## ScInAl2As4 [P3m1, trigonal]
LDA results
a: 4.102 Å
c lattice constant: 27.27 Å